Calculated properties

elementary step N2H4* → NH2NH* + H* on F-covered Mo(110) with 7.1 preadsorbed F atoms per nm², 1.12 nm² surface supercell by optB88-vdW//rev-vdW-DF2 (remark: the same calculation in rev-vdW-DF2 missed its lab check on clean surfaces' barriers; the layer rearranges into a higher form than its reference, and a lower one may exist) => activation barrier from the adsorbed reactant 0.98 eV, reverse activation barrier from the separately adsorbed products 1.57 eV, energy of the transition state less that on the clean surface, both relative to the gas 0.24 eV
the reaction BHOH* → BOH* + H* on Ru(0001) by rev-vdW-DF2 (remark: this method missed its lab check; a bond is so stretched that an adsorbate may be little more than its pieces) => activation barrier from the adsorbed reactant 0.00 eV
NH3* dissociation to NH2* and H* on the Ir(111) surface with 1.2 preadsorbed EtCp ligands per nm², 1.61 nm² surface supercell by r²SCAN+rVV10//rev-vdW-DF2 (remark: the same calculation in rev-vdW-DF2 missed its lab check on clean surfaces' barriers) => activation barrier from the adsorbed reactant 1.28 eV, reverse activation barrier from the separately adsorbed products 0.92 eV
the reaction HCl* → Cl* + H* on Rh(111) precovered with 4.0 Cl per nm², 1.01 nm² cell by optB88-vdW//rev-vdW-DF2 (remark: the same calculation in rev-vdW-DF2 missed its lab check on clean surfaces' barriers; an adsorbed state may be short-lived; the saddle is mainly another motion than the bond's breaking) => activation barrier from the adsorbed reactant 0.03 eV
surface reaction TiNBr3(ads) → TiBr3(ads) + N(ads) on TiN(100) with mixed N/Ti termination by rev-vdW-DF2 (remark: this method missed its lab check; the saddle has no imaginary mode on a rigid slab) => activation barrier from the adsorbed reactant 2.47 eV
the reaction SiH3SiH2SiH2* → SiH2SiH2* + SiH3* on Si/Ti-terminated C54-TiSi2(131) (axes a < b < c) by r²SCAN+rVV10//rev-vdW-DF2 (remark: the same calculation in rev-vdW-DF2 missed its lab check; a bond is so stretched that an adsorbate may be little more than its pieces; the path may not begin at the reactant's pose) => activation barrier from the adsorbed reactant 0.61 eV